Simulation summary

formula	symmetry	case	functional	remark	result
ZrRuNiIn	F-43m	vanadium at the Zr position, 1 in 8	DFT-PBEsol	-	density of electronic states g(E) within roughly 0.4 eV on either side of the Fermi level 0.739 states/eV per atom
BaMg2Ag4	I4/mmm	neutral interstitial H, 28-atom cell	AM05	-	density of electronic states g(E) within roughly 0.4 eV on either side of the Fermi level 0.379 states/eV per atom
Ca3Mg4La	P4/mmm	neutral La on the Mg site (next to 4 Ca and 4 La), 32-atom cell	optB88-vdW	-	density of electronic states g(E) within roughly 0.4 eV on either side of the Fermi level 0.900 states/eV per atom
L12 TiPt3	-	In at the Ti position, 1 in 8	DFT-PBEsol	-	density of electronic states g(E) within roughly 0.4 eV on either side of the Fermi level 0.524 states/eV per atom
SnGe3Si	R3m	Sb at the Sn position (site 1 of 2), 1 in 6	DFT (r2SCAN)	-	density of electronic states g(E) within roughly 0.4 eV on either side of the Fermi level 0.189 states/eV per atom
Co2Al3	I4/mmm	Cu substituting for Co, 1 in 10	DFT-PBEsol	-	density of electronic states g(E) within roughly 0.4 eV on either side of the Fermi level 0.462 states/eV per atom; spin polarisation near the Fermi level -2.96 %; net spin magnetisation per cell 3.146 μB; maximum spin magnetic moment on a single atom 0.568 μB
Zr8C4O3	C2/m	neutral Zr vacancy (next to 3 C and 2 O), 30-atom cell	DFT-PBEsol	-	density of electronic states g(E) within roughly 0.4 eV on either side of the Fermi level 0.306 states/eV per atom
Sc2PN	P4/mmm	-	rSCAN	-	density of electronic states g(E) within roughly 0.4 eV on either side of the Fermi level 0.072 states/eV per atom; enthalpy of mixing ΔH_mix from the Fm-3m end members ScN and ScP 427.0 meV atom⁻¹
HfNb7C6Si2	P3m1	W at the Nb position (site 5 of 7), 14.3% W	DFT-PBEsol	-	density of electronic states g(E) within roughly 0.4 eV on either side of the Fermi level 0.380 states/eV per atom
CaPd2Sn	Pna21	-	DFT-PBEsol	-	density of electronic states g(E) within roughly 0.4 eV on either side of the Fermi level 0.467 states/eV per atom
Y3RuAu2	P4/mmm	neutral Au-on-Y antisite (8-fold site), 24-atom cell	DFT-PBEsol	-	density of electronic states g(E) within roughly 0.4 eV on either side of the Fermi level 0.543 states/eV per atom
Ba4Mo2S7O	C2/m	-	hybrid DFT (HSE06)	doubtful: a missing or small moment may come from starting with too little spin, or none	density of electronic states g(E) within roughly 0.4 eV on either side of the Fermi level 0.307 states/eV per atom
TaPdCu4	F-43m	Hf at the Ta position, 1 in 4	OFR2	doubtful: the average over energy may be far from the value at the Fermi level itself, and can even change the other way	density of electronic states g(E) within roughly 0.4 eV on either side of the Fermi level 0.468 states/eV per atom
Y6NiSn2	P-62m	Pb at the Sn position, 1 in 6	DFT-PBEsol	-	density of electronic states g(E) within roughly 0.4 eV on either side of the Fermi level 1.234 states/eV per atom
Ca5Ge3O	Fmmm	Ga at the Ge position (site 3 of 3), 1 in 12	DFT (r2SCAN)	-	density of electronic states g(E) within roughly 0.4 eV on either side of the Fermi level 0.482 states/eV per atom
CuGaSn3O8	Cm	-	rev-vdW-DF2	-	density of electronic states g(E) within roughly 0.4 eV on either side of the Fermi level 0.389 states/eV per atom